DFT results

At the PBEsol level, Ti2SnO6 (space group C2) shows a density of 3.050 g/cm³, a mean distance to the nearest neighbour of 1.818 Å, a lattice constant a of 9.858 Å, a lattice constant b of 5.564 Å, a lattice constant c of 6.165 Å and a β of the conventional cell of 90.81 °.